Calculated properties

| Formula | System | Theory | Remark | log10 of the W(110)/Si3N4 uptake rate ratio at 150 °C | log10 of the W(110)/Si3N4 uptake rate ratio at 250 °C | log10 of the W(110)/Si3N4 uptake rate ratio at 350 °C |
|---|---|---|---|---|---|---|
| bare W(110) versus amorphous Si3N4 with 4.3 NH2 and 4.3 NH per nm² | initial uptake of tetrakis(tert-butoxo)hafnium after the inhibitor butanal (100 Pa; a layer with a one-molecule gap in each cell wherever it stays), precursor at 10 Pa | transition-state theory on r²SCAN+rVV10 (no better than guessing on published processes) | this method missed its lab check on sticking probabilities; first steps on ideal surfaces, not a film's selectivity; one patch of a glass that a learned potential made; the slab has a lower form; this approach missed its lab check on selectivity; uptake on W(110) may be too high | -7.2 | -6.7 | -5.7 |